{"formula": "amorphous gallium zinc oxide with an atomic Ga:Zn ratio of 5:1", "case": "O atom (bonded to 3 Ga at 1.80 to 1.93 Å), non-defective cell, melt-quench realization 7", "xc": "r²SCAN", "remark": "such values missed their lab check; a learned potential made the glass", "C_Q (e²qQ/h) of ¹⁷O [MHz]": 5.59, "asymmetry η_Q of the quadrupole coupling tensor": 0.34}
{"formula": "amorphous indium gallium oxide with an atomic In:Ga ratio of 2:1", "case": "O atom (bonded to 4 In; 2.36 Å from the defect) at an O vacancy (charge 0; the missing O was bonded to 3 In; nearest metals In at 1.7 Å, In at 2.0 Å, In at 2.2 Å, In at 3.2 Å and In at 3.3 Å)", "xc": "LAK on r2SCAN geometries", "remark": "such values missed their lab check; a learned potential made the glass", "C_Q (e²qQ/h) of ¹⁷O [MHz]": -1.49}
{"formula": "amorphous In-Ga oxide (In:Ga = 1:5)", "case": "O atom (bonded to 1 In and 2 Ga; 3.72 Å from the defect) at an O vacancy holding two H (charge +2; as one H on metal and a hydroxyl; the missing O was bonded to 1 In and 2 Ga; nearest metals Ga at 1.8 Å, Ga at 1.9 Å, In at 2.5 Å, Ga at 3.2 Å and Ga at 3.6 Å)", "xc": "r²SCAN", "remark": "such values missed their lab check; a learned potential made the glass", "C_Q (e²qQ/h) of ¹⁷O [MHz]": 5.40, "asymmetry η_Q of the quadrupole coupling tensor": 0.32}
{"formula": "amorphous gallium zinc oxide with an atomic Ga:Zn ratio of 2:1", "case": "O atom (bonded to 3 Ga at 1.83 to 1.94 Å), non-defective cell, melt-quench realization 6", "xc": "r²SCAN", "remark": "such values missed their lab check; a learned potential made the glass", "C_Q (e²qQ/h) of ¹⁷O [MHz]": 6.25, "asymmetry η_Q of the quadrupole coupling tensor": 0.52}
{"formula": "amorphous In-Ga-Zn-O (In:Ga:Zn = 1:4:1)", "case": "O atom (bonded to 2 Ga and 1 Zn; 3.95 Å from the defect) at an O vacancy holding one H (charge -1; as H on metal; the missing O was bonded to 3 Ga and 1 Zn; nearest metals Ga at 1.5 Å, Ga at 1.8 Å, Zn at 2.2 Å, Ga at 2.4 Å and Zn at 3.4 Å)", "xc": "r²SCAN", "remark": "such values missed their lab check; a learned potential made the glass; it may ionize in a larger cell; metals trap two of the electrons, and in HSE06 such forms are almost never as stable as charge +1", "C_Q (e²qQ/h) of ¹⁷O [MHz]": 6.14, "asymmetry η_Q of the quadrupole coupling tensor": 0.49}
{"formula": "amorphous In-Zn oxide (In:Zn = 1:2)", "case": "O atom (bonded to 4 In; 2.78 Å from the defect) at an O vacancy (charge 0; the missing O was bonded to 2 In and 2 Zn; nearest metals In at 1.5 Å, Zn at 1.9 Å, Zn at 2.4 Å, In at 2.5 Å and Zn at 2.9 Å)", "xc": "r²SCAN", "remark": "such values missed their lab check; a learned potential made the glass; includes a lasting rearrangement of the glass", "C_Q (e²qQ/h) of ¹⁷O [MHz]": 1.98, "asymmetry η_Q of the quadrupole coupling tensor": 0.59}